Computed values

DFT-PBEsol gives CoNiSi$_{2}$ (space group #31) a density of states within about 0.2 eV of the Fermi level of 0.329 states/eV per atom.

DFT-PBEsol predicts that MoP (space group #216) has a density of states within about 0.2 eV of the Fermi level of 1.049 states/eV per atom, a mean Fermi velocity of 2.601 10⁵ m/s, a spin polarisation near the Fermi level of -21.28 %, a largest spin moment on one atom of 0.716 μB and an energy relative to the WC type structure of 1038 meV/atom.